Crystal & Symmetry & Case & Method & Remark & Result \\
\hline
Co(CO)$_{4}$* dissociation into Co(CO)$_{3}$* and CO* on the Co/Si-terminated CoSi(100) surface & - & - & harmonic transition-state theory on optB88-vdW//rev-vdW-DF2 & the same calculation in rev-vdW-DF2 missed its lab check on barriers; it probably has a faster way to split; no saddle was found on the path; a reactant or product has no intact minimum & log10 of the reverse rate coefficient in s⁻¹ per surface site at 300 °C, for unit coverages of the reacting species -1.0 \\
zirconium silicate & #141 & point defect V$_{\mathrm{O}}$, most favourable atomic arrangement for each defect charge & DD-r2SCAN & not checked against measurements & acceptor ionization energy (0/-) 6.62 eV; pressure derivative of the (0/-1) level position above the valence-band maximum 22 meV/GPa; pressure coefficient of E$_{C}$ − ε(0/-1) 4 meV/GPa \\